tetragonal Zr3Pd4Bi4 (I-42m, No. 121)
functional: r²SCAN + SOC
r2SCAN gap with SOC: 0.44 eV

triclinic C20H24BrNO3 (P1, No. 1)
functional: r²SCAN + SOC
r2SCAN gap with SOC: 2.88 eV

monoclinic BiMgO3 (P2_1/c, No. 14)
functional: r²SCAN + SOC
r2SCAN gap with SOC: 1.55 eV

tetragonal Tl2PbTa2O7 (I4/mmm, No. 139)
functional: r²SCAN + SOC
r2SCAN gap with SOC: 2.28 eV

GaAlSeS (P3m1)
functional: r²SCAN + SOC
r2SCAN gap with SOC: 1.65 eV

triclinic C11H8AgN3O3S (P-1, No. 2)
functional: r²SCAN + SOC
r2SCAN gap with SOC: 2.55 eV

Cs3YSc2Te6 (C2/m)
functional: r²SCAN + SOC
r2SCAN gap with SOC: 0.98 eV

monoclinic RbCl4F (C2/c, No. 15)
functional: r²SCAN + SOC
r2SCAN gap with SOC: 2.50 eV

Rb3ScBi2 (Ibam)
functional: r²SCAN + SOC
r2SCAN gap with SOC: 0.66 eV

orthorhombic KPbInF6 (Imma, No. 74)
functional: r²SCAN + SOC
r2SCAN gap with SOC: 3.95 eV

orthorhombic KNbWO6 (Ima2, No. 46)
functional: r²SCAN + SOC
r2SCAN gap with SOC: 3.57 eV

NaZn(CO3)(OH) (Pc)
functional: r²SCAN + SOC
r2SCAN gap with SOC: 4.26 eV